antipolar orthorhombic (Pbca) ZrO2 with Sc on 6.25% of the cation sites and W on 3.12% of the cation sites, stress-free, one quasi-random Zr29Sc2WO64 cell | r²SCAN+rVV10 | effective coordination number of scandium: 6.8 | mean bond distance of Sc to its bonded neighbours: 2.169 Å | effective coordination number of zirconium: 6.8 | mean bond distance of Zr to its bonded neighbours: 2.146 Å | effective coordination number of tungsten: 6.6 | mean bond distance of W to its bonded neighbours: 1.983 Å
scandium-doped Hf$_{0.5}$Zr$_{0.5}$O$_{2}$, antipolar orthorhombic phase (Pbca), 12.5% of cation sites doped, 3.12% of oxygen sites vacant as compensation, ε$_{xx}$ = ε$_{yy}$ = 0% referred to the polar phase's (001) plane, this phase's own lowest-energy orientation, one SQS realization, Hf$_{14}$Zr$_{14}$Sc$_{4}$O$_{62}$ | r²SCAN+rVV10 | effective coordination number of scandium: 6.4 | mean bond distance of Sc to its bonded neighbours: 2.142 Å | effective coordination number of hafnium: 6.7 | mean bond distance of Hf to its bonded neighbours: 2.128 Å | effective coordination number of zirconium: 6.6 | mean bond distance of Zr to its bonded neighbours: 2.145 Å